DFT results

At the rev-vdW-DF2//r²SCAN+rVV10 level, the reaction [C4H9S]* + AlMe3 → Me* + [C4H9S]AlMe2* (AlMe3 = trimethylaluminium) at a full inhibitor layer of butanethiol (bound by BuSH → C4H9S* + ½ H2; 5.7 per nm²), less one molecule per cell, on clean (0001) surface of ruthenium (1.57 nm² cell) (remark: not checked against measurements; the separated products may be too high) shows a reaction energy to the fully separated products, referenced to the separated reactants of 1.11 eV.

According to r²SCAN+rVV10//rev-vdW-DF2, the reaction TiF3* → TiF2* + F* on Al-terminated γ-TiAl(110) (remark: this method puts whole depositions too far uphill; the energy of spin polarization is rev-vdW-DF2's; the slab's lower magnetic state isn't used) has a surface reaction energy ΔE, each adsorbate in its own cell of 0.57 eV.

At the r²SCAN+rVV10 level, the reaction OH* + nPrCOOH → C4H7O2* + H2O (nPrCOOH = butanoic acid) on amorphous HfO2 surface bearing 6.7 OH groups per nm² (1.19 nm² cell) (remark: not checked against measurements; one patch of a glass that a learned potential made; other bonds change too) shows a ΔE_rxn (separated reactants → adsorbed products) of -1.69 eV, a reaction energy to the fully separated products, referenced to the separated reactants of -0.45 eV and a desorption energy of the gaseous by-product of 1.24 eV.

According to r²SCAN+rVV10//rev-vdW-DF2, CH2NH* → CHNH* + H* on the Si-terminated CoSi2(111) surface (remark: not checked against measurements) has a surface reaction energy ΔE, each adsorbate in its own cell of -0.05 eV.

At the r²SCAN+rVV10//rev-vdW-DF2 level, the reaction Al(C2H5)3Cl* + Rh(CO)2* → Al(C2H5)2Cl* + Rh(C2H5)(CO)2* on Al/Rh-terminated RhAl(110) (remark: this method puts whole depositions too far uphill) shows a surface reaction energy ΔE, each adsorbate in its own cell of -0.64 eV.

At the rev-vdW-DF2 level, the CH2* → CH* + H* step on the Si-terminated RhSi(011) slab (MnP prototype, axes b < a < c) (remark: not checked against measurements) shows a surface reaction energy ΔE, each adsorbate in its own cell of 0.77 eV.

At the HSE06-D3(BJ)//r²SCAN+rVV10 level, the reaction Mo(CO)6 → Mo(CO)5* + CO at a full inhibitor layer of hexafluoroacetylacetone (enol) (bound by Hhfac + OH* → C5HO2F6* + H2O; 2.7 per nm²), less one molecule per cell, on amorphous Al2O3 surface bearing 7.2 OH groups per nm² (1.11 nm² cell) (remark: not checked against measurements; one patch of a glass that a learned potential made; the slab has a lower form) shows a ΔE_rxn (separated reactants → adsorbed products) of 1.33 eV and a reaction energy to the fully separated products, referenced to the separated reactants of 1.06 eV.

According to r²SCAN+rVV10, the reaction O-H* + Hf(OiPr)4 → O-Hf(OiPr)3* + iPrOH (Hf(OiPr)4 = tetraisopropoxohafnium) on wurtzite CoO(0001) with 5.7 bridging OH per nm² (a model of cobalt's native oxide) (1.40 nm² cell) (remark: not checked against measurements) has a ΔE_rxn (separated reactants → adsorbed products) of -2.66 eV, a reaction energy to the fully separated products, referenced to the separated reactants of -2.07 eV and a desorption energy of the gaseous by-product of 0.59 eV.